Computed values

## Cs3Rb(O2)2 (C2), start: r²SCAN
GW (G0W0 from r2SCAN) results
calculated band-gap energy: 4.21 eV